Simulation summary

YRu4Sn6 in I-42m, tetragonal, neutral yttrium monovacancy | r2SCAN with the RPA's correction | V_Y formation energy (RPA-corrected): 4.58 eV